Computed values

With r²SCAN, we obtain for V_P in zinc-blende GaP (charge +1) (remark: a lower structure may have been missed; this charge state may not be the stable one) a gallium–vacancy separation for the 2 closest gallium atoms of 2.09 angstrom and a Ga–vacancy separation for the 3rd to 4th closest Ga atoms of 2.61 angstrom.

Calculations on a vacancy on O's site in beta-Ga2O3 [C2/m] (fourfold O site, charge +2) with r²SCAN (remark: a lower structure may have been missed; this charge state may not be the stable one) yield a shortest vacancy–Ga distance of 2.23 angstrom, a separation between the vacant lattice site and the 2nd through 3rd closest neighboring gallium atoms of 2.30 angstrom and a d(vac–Ga) for the 4th nearest Ga atom of 2.86 angstrom.

Calculations on V_As in zinc-blende GaAs (charge +3) with GGA-PBEsol (remark: a lower structure may have been missed; this charge state may not be the stable one) yield a gallium–vacancy separation for the 4 closest gallium atoms of 2.99 angstrom.

Calculations on V_O in GaInZnO₄ [R3m, no. 160] (ordered model, (3 Ga + 1 Zn)-coordinated O site, charge +2) with GGA-PBEsol (remark: its small supercell probably lowers the symmetry; a lower structure may have been missed; this charge state may not be the stable one) yield a gallium–vacancy separation for the 3 closest gallium atoms of 2.14 angstrom, a shortest vacancy–O distance of 2.55 angstrom, a separation between the vacant lattice site and the 2nd through 3rd closest neighboring oxygen atoms of 2.58 angstrom, a shortest vacancy–Zn distance of 2.59 angstrom and a separation between the vacant lattice site and each of its 4th to 5th nearest oxygen atoms of 2.59 angstrom.